Computed values

## OH-terminated α-quartz SiO2(0001) with 9.7 geminal OH groups per nm², ordered monolayer of the silanetriol C12H25F3O3Si (O-H* + R-Si(OH)3 → O-Si(OH)2R* + H2O, R = 12,12,12-trifluorododecyl), 3.25 molecules/nm², 2 per cell
optB88-vdW on rev-vdW-DF2 geometries results
remark: not checked against measurements; the silanes aren't cross-linked
energy of reaction per attached molecule starting from the unfunctionalised substrate and the gas (negative if downhill): -1.96 eV

## amorphous mixed oxide of indium, gallium and zinc in the atomic proportions 5:1:3, O atom (bonded to 3 In and 1 Zn; 2.69 Å from the defect) at an O vacancy holding two H (charge +2; as one H on metal and a hydroxyl; the missing O was bonded to 3 In and 1 Ga; nearest metals Ga at 1.8 Å, In at 2.3 Å, In at 2.3 Å, In at 2.3 Å and In at 3.5 Å)
DFT (r2SCAN) results
remark: not checked against measurements; a learned potential made the glass; without the cell's charged background, about 0.2 eV higher per unit of positive charge; with the core hole its sign may differ
initial-state chemical shift of the O 1s binding energy from its mean in the defect-free film: 0.37 eV
O 1s binding energy shift without final-state effects, relative to the same atom in the absence of the defect: 0.53 eV

## W(CO)6 on clean CoSi2(111) with a Si-Co-Si trilayer termination, molecularly adsorbed at 0.91 per nm²
rev-vdW-DF2 results
remark: not checked against measurements; partly dissociated, with a bond stretched by over 18%; at best metastable, as a reacted form is lower in r2SCAN+rVV10
adsorption energy, negative when adsorption is favourable: -0.50 eV

## amorphous mixed oxide of indium, gallium and zinc in the atomic proportions 1:2:1, Ga atom (bonded to 5 O at 1.85 to 2.10 Å), pristine, quenched model 2
r2SCAN with semicore states results
remark: such values missed their lab check; a learned potential made the glass
gallium-71 quadrupolar coupling C_Q: -23.5 MHz

## free-standing (-111) slab of monoclinic (P21/c) Hf0.5Zr0.5O2 with 5 cation layers, 6 H2O adsorbed on each side of the slab per 44 Å² cell, alternating Hf and Zr cation planes
r2SCAN+rVV10 results
remark: not checked against measurements; some molecules are loosely bound and turn easily; sensitive to the arrangement of H; the k-mesh can miss a band edge
depth of the valence band maximum below the higher of the two surface vacuum levels: 5.59 eV
ionization potential (IP) at the face with the lower vacuum level: 5.55 eV
electron affinity χ on the side with the higher vacuum level: 1.26 eV
electron affinity (E_vac − E_C), lower-E_vac surface: 1.22 eV
calculated band gap E_g (counting any surface states): 4.33 eV

## InGaZnO4 in the amorphous state, 13 O atoms (those within 4 Å of the defect) at an O vacancy (charge +2; the missing O was bonded to 1 In and 2 Zn; nearest metals In at 2.2 Å, Zn at 2.4 Å, Zn at 2.5 Å, Ga at 2.7 Å and Ga at 2.8 Å)
DFT (r2SCAN) results
remark: not checked against measurements; a learned potential made the glass; without the cell's charged background, about 0.2 eV higher per unit of positive charge
initial-state contribution to the mean oxygen 1s binding-energy shift from the same atoms in the absence of the defect: 0.19 eV

## superlattice of alternating (001) layers of rock-salt MgO and BeO, 1/1 cation-layer stacking, stress-free
DFT (LDA) results
remark: not checked against measurements; the rock-salt cell is probably only metastable
formation energy from 0.5 MgO (rock salt) + 0.5 BeO (wurtzite): 505.7 meV per formula unit

## Si–O bond-breaking reaction of the OH⁻ anion with the gallium silicate cluster Si(OH)3-OGa(OH)2(H2O) in water, 3 extra explicit H2O, [etchant] = 1 M, associative pathway
ωB97M-V/SMD//B3LYP-D4 results
remark: this method missed its lab check; includes the metal's uptake of water; the metal may hold too few waters; forms with a further bridge, which can be much lower, were left out
ΔG of the reactant complex vs. separated reactants (25 °C): -70.8 kJ/mol
ΔG_TS1 vs. isolated reactants (Si–O bond making plus 2 H transfers, T = 25 °C): 33.7 kJ/mol
G(adduct intermediate) − G(separated reactants) at 25 °C: -23.1 kJ/mol
relative free energy of TS2 at 25 °C (Si-O cleavage, separated reactants taken as zero): -13.7 kJ/mol
Gibbs free energy of the product complex relative to the separated reactants at 25 °C: -56.0 kJ/mol

## amorphous mixed oxide of indium, gallium and zinc in the atomic proportions 2:2:1, O atom (bonded to 3 Ga; 3.01 Å from the defect) at interstitial H (charge +1; as a hydroxyl; nearest metals Ga at 2.4 Å, Ga at 2.4 Å, In at 2.9 Å, In at 3.1 Å and Ga at 3.1 Å)
DFT (r2SCAN) results
remark: not checked against measurements; a learned potential made the glass; without the cell's charged background, about 0.2 eV higher per unit of positive charge; with the core hole its sign may differ
initial-state chemical shift of the O 1s binding energy from its mean in the defect-free film: 0.32 eV
O 1s binding energy shift without final-state effects, relative to the same atom in the absence of the defect: 0.06 eV

## the reaction Ru(CH2CHCHCH2)* → Ru(CH2CHCHCH)* + H* on Ru(10-15)
optB88-vdW//rev-vdW-DF2 results
remark: this method puts whole depositions too far uphill
energy of reaction with all species adsorbed separately: -0.21 eV

## amorphous HfO2 surface with an OH density of 6.7 nm⁻², reaction O-H* + Hf(OtBu)4 → O-Hf(OtBu)3* + tBuOH (Hf(OtBu)4 = tetrakis(tert-butoxo)hafnium) at a full inhibitor layer of butanethiol (bound by BuSH + OH* → C4H9S* + H2O; 3.3 per nm²), less one molecule per cell,, 1.19 nm² supercell, gas pressure 10 Pa
transition-state theory on ωB97M-V//r2SCAN+rVV10 results
remark: not checked against measurements; an unconfirmed saddle; one patch of a glass that a learned potential made; with estimated vibrations
lg(k_rev/s⁻¹), T = 250 °C: 10.5
log10 of the fraction of impinging molecules that react at 250 °C: -1.0

## potassium–germanium neutral-atom pair in isolation, lowest state identified, atoms colliding head-on, vs. initial relative kinetic energy
scalar-relativistic ωB97M-V results
remark: not checked against measurements
classical turning point at 1000 eV: 0.523 Å
classical turning point at 3000 eV: 0.3513 Å

## gas-phase reaction AsCl2(NMe2) → AsCl2 + NMe2
PBE0-D3(BJ) results
remark: not checked against measurements
bond dissociation energy at 298 K (as an enthalpy): 240.8 kJ/mol
reaction entropy at a temperature of 298 K and a pressure of 1 bar: 183 J/(mol K)

## Al2O3 (R-3c), (01-12) surface, corundum-type structure, 17.4 Å slab, relaxed in the 1×1 cell, cut between atomic planes 1.35 Å apart, with O outermost on both sides
DFT (r2SCAN) results
remark: on a k-mesh that may miss the band edges
calculated band gap E_g of the slab (surface states included): 4.92 eV

## Si(100)(2×1) with 0.5 ML OH and 0.5 ML H paired on each dimer, with OH confined to one side of the row, N atom (in C9H24HfN3; bonded to 2 C and Hf; one of 3 alike) of the adsorbed product of the step O-H* + Hf(NEtMe)4 → O-Hf(NEtMe)3* + HNEtMe, areal coverage of 0.85 per square nanometer
r2SCAN ΔSCF on r2SCAN+rVV10 geometries results
remark: its lab check passed, but had no case like this; the product may have lower forms
BE(N 1s) relative to E_vac of the surface prior to adsorption (single-line experimental calibration): 402.46 eV

## gas-phase reaction BH2I → BI + H2
r2SCAN+rVV10//PBE0-D3(BJ) results
remark: not checked against measurements
Δ_rH(298 K): 297.4 kJ/mol

## gas-phase reaction HfI4 + SiF(OSiH3)3 → HfFI3 + SiI(OSiH3)3, second reactant: a molecular model of a fluoride; surface modeled: silica
ωB97X-D3(BJ) results
r(Hf–F) for the bond formed in the first product: 1.88 Å
Mayer's bond order for the new hafnium-fluorine bond in the first-listed product: 1.08
partial atomic charge (Hirshfeld) on Hf in product 1: 0.55 e
r(Si–I) for the bond formed in the second product: 2.43 Å
Mayer bond index for the Si-I bond formed in the second product: 1.07
reaction-site Si charge in product 2 (Hirshfeld partitioning): 0.53 e

## PtLuAs (P63/mmc), DFT-r2SCAN optimised crystal structure
PBEsol + Boltzmann transport with a constant relaxation time results
remark: the same calculation in r2SCAN missed its lab check on Hall coefficients for a constant mean free path; so anisotropic that a polycrystal's value can lie far from the mean
ordinary R_H at 295 K (H ∥ a, low-field limit, negative if electron-like): -4.47 ×10⁻¹⁰ m³/C
295 K low-field ordinary Hall coefficient (B along c, electrons negative, holes positive): 20.7 ×10⁻¹⁰ m³/C
direction-averaged initial slope dρ_H/dB of the ordinary Hall resistivity at 295 K (negative if electron-like): 3.91 ×10⁻¹⁰ m³/C

## TiCl4 in the solid state, molecular solid, P21/c, 4 f.u. per primitive cell
rev-vdW-DF2 results
remark: this method missed its lab check on differences between like compounds; this functional's sublimation energies depend on the pseudopotentials
sublimation energy excluding zero-point and thermal contributions: 51.5 kJ/mol
ΔH_sub(298 K): 46.6 kJ/mol
negative of the intermolecular lattice energy: 51.6 kJ/mol
energy change on relaxing an isolated molecule from its crystal geometry: -0.1 kJ/mol

## amorphous indium zinc oxide with an atomic In:Zn ratio of 1:5, Zn atom (bonded to 4 O; 2.28 Å from the defect) at interstitial H (charge -1; as a hydroxyl; nearest metals Zn at 2.3 Å, Zn at 2.4 Å, Zn at 2.4 Å, Zn at 2.5 Å and In at 2.8 Å)
DFT (r2SCAN) results
remark: not checked against measurements; a learned potential made the glass; it may ionize in a larger cell; metals trap two of the electrons, and in HSE06 such forms are almost never as stable as charge +1; without the cell's charged background, about 0.2 eV higher per unit of positive charge; with the core hole its sign may differ
initial-state chemical shift of the Zn 1s binding energy from its mean in the defect-free film: 0.09 eV
Zn 1s binding energy shift without final-state effects, relative to the same atom in the absence of the defect: 0.07 eV

## Ag-for-Ta substitution in amorphous Ta50C25N25, site average
DFT (r2SCAN) results
remark: a learned potential made the glass
net Bader charge of Ag: -0.05 e
Bader volume of Ag: 16.7 Å3
local magnetic moment of Ag: 0.0 Bohr magnetons
NN distance around Ag: 2.23 Å

## second transition state in the aqueous cleavage of the Si-O bond of Si(OSiH3)2(CH3)-OSiH3 (a cluster model of a low-k organosilicate) by H2SO4, 3 further explicit waters, etchant at 1 mol/L, its parts already together, associative path; at this point: Si-O breaks and H transfer
ωB97M-V/SMD//B3LYP-D4 results
bond order (Wiberg) of the Si–O linkage to the departing fragment: 0.20
IAO charge on the central Si atom: 1.78 e
IAO charge on the leaving O: -0.87 e

## gaseous isobutene, C atom (bonded to 2 H and C), one molecule in free space
r2SCAN ΔSCF on r2SCAN+rVV10 geometries results
C 1s core-electron binding energy (CEBE) relative to vacuum after calibration to a single measured line: 289.76 eV
carbon 1s core-electron binding energy shift (ΔCEBE) from C bonded to 4 H in gaseous CH4: -1.08 eV
initial-state component of the C 1s binding energy shift with respect to C coordinated by 4 H atoms in gaseous CH4: 0.03 eV
electronic relaxation part of the carbon 1s XPS shift, referenced to C attached to 4 H in CH4 vapour: -1.11 eV

## Cr3Si-type AlNb3
LAK results
remark: not checked against measurements; the lattice has imaginary phonons at 295 K in one or more functionals
areal ballistic conductance for transport normal to the (001) plane: 0.957 ×10¹⁵ S/m²
areal ballistic conductance for transport normal to the (110) plane: 1.02 ×10¹⁵ S/m²
areal ballistic conductance for transport normal to the (111) plane: 1.05 ×10¹⁵ S/m²
orientation-averaged ballistic conductance per unit area: 1.02 ×10¹⁵ S/m²

## AgRbF3 (I4/mcm), DFT-r2SCAN optimised crystal structure
r2SCAN + spin-orbit coupling results
mean Fermi velocity v_F: 4.49 ×10⁵ m/s

## AlMe2Cl adsorbed on fluorinated bixbyite Y2O3(111), with 9.3 F per nm², molecularly adsorbed at 0.52 per nm²
ωB97M-V//r2SCAN+rVV10 results
remark: not checked against measurements; one of several forms of this termination; counts from the monomer, though the vapour can be largely dimers
adsorption energy, negative when adsorption is favourable: -2.69 eV

## hydroxyl-terminated β-Ga2O3(010), 5.8 terminal OH and 5.8 bridging OH per nm², reaction O-H* + MgCp2 → O-Mg(C5H5)* + CpH (first ligand exchange), cell cross-section 1.37 nm² parallel to the surface
RPBE//r2SCAN+rVV10 results
remark: not checked against measurements
binding energy before reaction (negative if bound): 0.35 eV
E_rxn (separated products vs. separated reactants): -0.57 eV
best-site reaction energy including product desorption, from separated reactants to separated products (best of the sites found): -1.26 eV
ΔE_rxn from the separated reactants to the adsorbed products, prior to desorption: -0.19 eV
desorption energy of the gas-phase product: -0.38 eV

## the reaction SiCH2CHCH2* → CH2CHCH2* + Si* on Ni/Si-terminated NiSi(111)
harmonic transition-state theory on optB88-vdW//rev-vdW-DF2 results
remark: the same calculation in rev-vdW-DF2 missed its lab check on barriers; a pose that displaces a surface atom is lower
log₁₀ of the forward rate constant k_f (s⁻¹) at 200 °C: 12.0
log₁₀ of the forward rate constant k_f (s⁻¹) at 300 °C: 12.4
log₁₀ of the forward rate constant k_f (s⁻¹) at 400 °C: 12.7

## Sn(NMe2)4 adsorbed on bare TiN(100), coverage 0.86 per nm², intact
r2SCAN+rVV10 results
remark: this method missed its lab check; at best metastable, as a reacted form is lower in r2SCAN+rVV10
adsorption energy, negative when adsorption is favourable: -1.44 eV

## SiN(CH3)2(ads) on Ti5Si3(0001) with Si/Ti termination
RPBE//rev-vdW-DF2 results
remark: the same calculation in rev-vdW-DF2 missed its lab check; the program warned about an electronic state
formation energy w.r.t. CH4(g) + NH3(g) + SiH4(g) + H2(g): 1.52 eV

## an isolated pair of neutral O and Ta atoms, lowest electronic state found, positive if the Ta end is positive
scalar-relativistic r2SCAN results
net electric dipole at a pair distance of 1.1 Å: -2.11 D
net electric dipole at a pair distance of 1.2 Å: -1.02 D
net electric dipole at a pair distance of 1.3 Å: 0.01 D
net electric dipole at a pair distance of 1.4 Å: 0.96 D
net electric dipole at a pair distance of 1.5 Å: 1.80 D

## reaction SiC* → C* + Si* on Co/Si-terminated CoSi(100)
optB88-vdW//rev-vdW-DF2 results
remark: the same calculation in rev-vdW-DF2 missed its lab check
E_a from the adsorbed reactant: 0.98 eV